DFT results

W2MoO9 (Cmmm, No. 65), (001) biaxial strain, ε = -0.8% / PBEsol (remark: doubtful: the gap is so narrow that the bands may be inverted) / conduction-band effective mass 0.22 m₀
ordered Hf0.5Ti0.5O2 (P-4m2, No. 115), pressure: 9 GPa / PBEsol (remark: doubtful) / conduction-band effective mass 0.98 m₀
InYAl2N4 (Pm) / PBEsol / conduction-band effective mass 0.20 m₀
Hg2SO4 (P2/c, No. 13), (001) biaxial strain, ε = -2% / r²SCAN+rVV10 / conduction-band effective mass 0.39 m₀